Simulation summary

formula	symmetry	case	method	volume [Å³/atom]
chalcopyrite MgGeSb2	-	-	PET-OMAD-S (machine-learned potential)	31.1
intermetallic Ca2Au	Cmce	+1% uniaxial strain along [100]	r2SCAN+SOC	34.0
calcium gold zinc silicide (CaAuZn2Si)	I4mm	-3.6% uniaxial strain along [100]	PBEsol	18.0
Ba3NiO4	R-3c	-2.4% uniaxial strain along [11-20]	HSEsol	17.6